With ωB97M-V/SMD//B3LYP-D4, we obtain for the second intermediate in the aqueous cleavage of the B-N bond of B(NH2)2-NHB(NH2)2 (a cluster model of boron nitride) by water (3 further explicit waters, in pure water, associative path; at this point: adduct) a Wiberg bond order between the central B and the leaving N of 0.65, an IAO net charge q(B) of the central atom of 0.80 e, an IAO charge on the leaving N of -0.73 e and a Wiberg bond order (WBO) of the new boron–oxygen bond of 0.91.